Sr2InSbO6 (#12), F incorporated on the O sublattice (3-fold site), 1/18 substitution; r²SCAN; substitution energy 0.14 eV
MgAl2TiO6 (R3), H substituting for O (site 1 of 2), 1 in 24; GGA-PBEsol; substitution energy 5.48 eV
β-MgMoO4 (C2/m), Ga substituting for Mg (site 1 of 2), 1 in 8; GGA-PBEsol; substitution energy 3.87 eV
Li2O (Fm-3m), Pd substituting for Li, 1 in 32; GGA-PBEsol; substitution energy 5.26 eV